First-principles data

* amorphous InGaZnO4 of low density (5.53 g/cm³), O vacancy holding one H (charge 0; as H on metal; the missing O was bonded to 4 In; nearest metals In at 2.2 Å, In at 2.3 Å, In at 2.6 Å, In at 2.7 Å and Ga at 3.6 Å): HSE06 on r2SCAN geometries (remark: not checked against measurements; a learned potential made the glass; this form is never the stable one in HSE06) standard deviation of the full EPR spectrum due to In, Ga and H hyperfine splittings 684.9 mT, standard deviation of the complete electron paramagnetic resonance line shape from hyperfine coupling to all indium, gallium and hydrogen nuclei but the single largest contributor 36.2 mT, spin participation ratio (as a fraction of a cell of about 170 atoms) 0.022